Computed values

Q: What does r2SCAN give for B_Al in aluminum antimonide (F-43m) (neutral charge state)?
A: The radial distance R of the 4 nearest Sb atoms from B is 2.38 Å and the stretching force constant between boron and each of its 4 nearest antimony atoms is 4.1 eV/Å².